Calculated properties

We ran DFT (LDA) on Ba6CaMg (space group I4/mmm, #139) (remark: doubtful: it includes the strain energy of another functional's geometry) and found that its formation energy is 0.07 eV per atom.

When manganese at the thallium position (Mn_Tl) (9-fold site) in Tl3FeCl5 (space group Fmmm, #69) (1 out of 12) is calculated with hybrid DFT (HSE06), the computed gap between filled and empty levels is 0.048 eV, the net spin moment of the cell is 20 μB and the largest spin moment on one atom is 4.484 μB.

We ran optB88-vdW on a neutral actinium vacancy (V_Ac) in AcScO3 (space group R-3c, #167) (40-atom supercell) and found that its net spin moment of the cell is 2.927 μB and its largest spin moment on one atom is 0.171 μB.

We ran r2SCAN+D3(BJ) on a (10-10)-oriented Cs2InBiI6 surface (space group R-3, #148) (thickness t = 10.2 Å) and found that its electron affinity is 4.04 eV.

When BiSb3TeS5 (space group Pm) is calculated with DFT (PBEsol), the volume is 25.7 Å³ per atom.

We ran DFT (PBEsol) on sodium at the lanthanum position (Na_La) in fergusonite lanthanum niobate (1 out of 4) and found that its lattice constant a is 7.267 Å, its lattice constant b is 11.32 Å, its lattice constant c is 5.122 Å, its mean distance from the doped site to its 8 nearest neighbours is 2.544 Å and its change in volume per atom is -0.555 %.

We ran DFT (PBEsol) on lutetium at the barium position (Lu_Ba) in scheelite-type barium tungstate (space group I41/a, #88) (1 out of 4) and found that its substitution energy is 1.68 eV.

We ran EAM (force field) on a (100)-oriented TiAgAl2 surface (space group I-4m2, #119) (thickness t = 5.8 Å) and found that its surface energy is 1.05 J/m².

When silicon at the phosphorus position (Si_P) (site 1 of 6) in InAlP2 (space group Pm, #6) (1 out of 12) is calculated with DFT (PBEsol) (remark: doubtful), the substitution energy is 1.89 eV.

We ran hybrid DFT (HSE06) on a (110)-oriented Al2SiSe surface (space group I-42d, #122) (thickness t = 8.0 Å) and found that its ionization energy is 5.47 eV.

We ran r2SCAN+rVV10 on a neutral sulfur vacancy (V_S) (site 3 of 3) in Pb4SnS5 (space group C2/m, #12) (30-atom host supercell, chemical potentials taken from the elemental phases) and found that its formation energy is 2.60 eV.

When a (11-20)-oriented La2Au6Al surface (space group P-3m1, #164) (thickness t = 6.3 Å) is calculated with r2SCAN+SOC (remark: doubtful: it includes the strain energy of another functional's geometry), the surface energy is 0.97 J/m².

We ran DFT (PBEsol) on bismuth at the silicon position (Bi_Si) (14-fold site) in Ti2NbSi6 (space group C222, #21) (1 out of 24) and found that its substitution energy is 2.20 eV.

When Zr5Al (space group P-62m) is calculated with DFT (r2SCAN), the formation energy is -0.15 eV per atom.

When gold at the platinum position (Au_Pt) (11-fold site) in LaPt6Ge3Si (space group P-6m2, #187) (1 out of 18) is calculated with BEEF-vdW, the substitution energy is 1.17 eV.

When Co substituting for Be in zinc-blende BeSe (space group F-43m) (1 in 16) is calculated with evGW0@r2SCAN, the computed widest gap near the Fermi level is 3.422 eV and the computed gap between filled and empty levels is 3.422 eV. In experiments on undoped BeSe (F-43m), the band gap is 4.0 eV.

When barium vanadium sulfide (BaVS3) (space group Cmc21, #36) is calculated with hybrid DFT (HSE06), the largest spin moment on one atom is 1.071 μB.

When selenium at the silver position (Se_Ag) in delafossite silver indium oxide (space group R-3m, #166) (1 out of 16) is calculated with DFT (LDA) (remark: doubtful: it includes the strain energy of another functional's geometry), the substitution energy is 0.50 eV.

When a (110)-oriented LaYAgZn surface (space group F-43m, #216) (thickness t = 15.5 Å) is calculated with MACE-MPA-0 (machine-learned potential), the surface energy is 0.79 J/m².

We ran PBEsol+DMFT on FeRhAs2 (space group Pmn21, #31) and found that its computed band gap is 0.00 eV.

We ran BEEF-vdW on Sb substituting for Ge (site 3 of 5) in Ge5Si2C (space group Pm) (1 in 20) and found that its density of states within about 0.4 eV of the Fermi level is 0.119 states/eV per atom.

When zinc at the cobalt position (Zn_Co) (site 1 of 2) in FeCo2NiSe6 (space group R3, #146) (1 out of 6) is calculated with DFT (PBEsol), the substitution energy is 0.31 eV.

When a (11-20)-oriented Mo2CSi surface (space group P-6m2, #187) (thickness t = 5.9 Å) is calculated with DFT (r2SCAN), the density of states within about 0.2 eV of the Fermi level is 0.471 states/eV per atom.

When tungsten at the molybdenum position (W_Mo) (site 2 of 4) in TaMo7 (space group R-3m, #166) (1 out of 28) is calculated with DFT (PBEsol), the density of states within about 0.4 eV of the Fermi level is 0.530 states/eV per atom.